Simulation summary

Formula	Symmetry	System	Method	Remark	Formation energy [eV]
CaMgSc4O8	R3m	neutral oxygen vacancy defect (next to 1 Ca, 1 Mg and 2 Sc), 28-atom cell, from the pure elements	r2SCAN+D3(BJ)	-	7.1
Cs3Ag3P2	R-3m	neutral interstitial hydrogen atom, 32-atom cell, from the pure elements	DFT (LDA)	doubtful: it includes the strain energy of another functional's geometry	0.6
YCuSe2	P21/c	neutral interstitial lithium atom, 32-atom cell, from the pure elements	DFT-PBEsol	-	0.2
Ga2Al2NP3	P1	neutral gallium vacancy defect (next to 4 P), 32-atom cell, from the pure elements	DFT-r2SCAN	-	4.3
Ti3WSi8	C222	neutral silicon vacancy defect (next to 5 Si, 4 Ti and 1 W), 24-atom cell, from the pure elements	DFT (LDA)	doubtful: it includes the strain energy of another functional's geometry	2.5
Si	P2221	neutral interstitial hydrogen atom, 72-atom cell, from the pure elements	DFT-HSE06	-	1.6
Mn2RuZnN	P4/mmm	neutral ruthenium vacancy defect, 40-atom cell, from the pure elements	r2SCAN+rVV10	doubtful: it includes the strain energy of another functional's geometry	0.3
Ba2SrMgO	P4/mmm	neutral Ba-on-Mg antisite, 30-atom cell, from the pure elements	DFT-HSE06	doubtful: it includes the strain energy of another functional's geometry	1.7
Ca2Ni2GaC	Immm	neutral calcium self-interstitial, 24-atom cell, from the pure elements	DFT-r2SCAN	-	2.5
ordered Hf0.5Ti1.5Pd	P4mm	neutral palladium vacancy defect (8-fold site), 24-atom cell, from the pure elements	PET-MAD-S 1.6 (machine-learned potential)	-	2.2
Hf3C2Sb	P63/mmc	neutral Hf interstitial, 36-atom cell, from the pure elements	r2SCAN+SOC	doubtful: it includes the strain energy of another functional's geometry	4.7
CsSnSb	C2/m	neutral Sb vacancy, 36-atom cell, from the pure elements	r2SCAN+SOC	doubtful: it includes the strain energy of another functional's geometry	1.0
Ba5Ca	Amm2	neutral calcium-on-barium antisite (site 1 of 5), 36-atom cell, Ca-rich	DFT-r2SCAN	-	0.1
In2Ga2PSb3	P3m1	neutral P-on-In antisite (next to 4 Sb), 32-atom cell, from the pure elements	DFT-r2SCAN	-	1.7
KNaTeBr6	P312	neutral interstitial argon atom, 27-atom cell, from the pure elements	DFT-HSE06	doubtful: it includes the strain energy of another functional's geometry	0.4
YScAlInN4	P2/m	neutral scandium-on-aluminum antisite, 32-atom cell, from the pure elements	WC	doubtful: it includes the strain energy of another functional's geometry	-1.8